CdI2-type HfSe2, freestanding sheet, 5 layers by HSE06@PBE -> E_vac − E_CBM 4.76 eV
HfSiO4 (space group I41/amd), P substituting for O, 1 in 24 by DFT (PBE) -> lattice parameter along the a axis 6.734 Å, cell length c 6.113 Å, mean shortest interatomic distance from the doping site 2.069 Å, ΔV_atom/V_atom 4.327 %
Si3GeO8 (space group C2), neutral Si vacancy (site 2 of 2), 24-atom cell by RPBE -> total spin moment m_s of the cell 4 μB, largest atomic spin magnetic moment 0.555 μB
(100) TiGeO4 surface (space group Cmmm, no. 65), 12.8 Å film by DFT (PBEsol) -> E_surf 0.64 J/m^2
GeSb2Te4 (space group R-3m, no. 166), neutral Ge antisite on the Te site (next to 3 Sb and 3 Te), 28-atom cell by DFT (r2SCAN) -> average displacement of first-nearest-neighbor atoms away from the defect site -0.185 Å, maximum displacement of a host atom from its unrelaxed position 0.428 Å
ordered Sc0.6Al0.4N (space group C2/m, no. 12), neutral Al antisite on the Sc site (site 1 of 2), 30-atom cell by hybrid DFT (HSE06) -> computed largest E_g near the Fermi energy 1.785 eV, computed energy gap between occupied and unoccupied states 1.785 eV
TiTa7Al2C6 (space group P3m1), N substituting for C (site 2 of 6), 16.7% N by r2SCAN+rVV10 -> near-Fermi-level density of states (DOS, window half-width ≈ 0.4 eV) 0.346 states/eV per atom
SiO2 (space group Pna21) by DFT (PBE) -> E_f -2.81 eV per atom [measured: SiO2 (cristobalite): formation enthalpy = -909.5 kJ/mol (298 K)]